First-principles data

Compound, Symmetry, Case, Functional, Transverse wave speed c_T in a polycrystalline solid [km/s], Debye temperature Θ_D from the average sound velocity [K], experiment
Pt2GeSn, Fdd2, -, PET-OMat-S (machine-learned potential), 1.760, 220.4, -
AlB2-type chromium diboride, -, -, HSE06, 6.435, 1054, Debye temperature 726 K
InAl3AsSb3, Pmm2, -, r2SCAN, 2.625, 282.8, -
Co2PtAl4, R3m, R3m order with 75% unlike pairs, PET-OMat-S (machine-learned potential), 3.384, 466.4, -
LiAlTiSe4, I-4, -, PBEsol, 1.636, 185.6, -
Sc3As2Se, C2/m, C2/m order, MACE-MPA-0 (machine-learned potential), 3.399, 407.8, -
RuNi2Pt2Pd, P4/mmm, -, PBEsol, 2.760, 388.8, -
RhCo6Pt, P-6m2, -, PBEsol, 3.022, 445.5, -